Computed values

HSE06 run on ST12 germanium, (0 0 1) facet, 5.3 Å slab, dangling bonds saturated with H finished: electron affinity = 3.13 eV